First-principles data

r²SCAN, static, by perturbation theory predicts that rhombohedral lead(II) titanate (PbTiO$_3$) (R3m) has a powder-averaged static SHG coefficient of 16.10 pm/V and a maximum static SHG coefficient for parallel polarizations of 27.58 pm/V.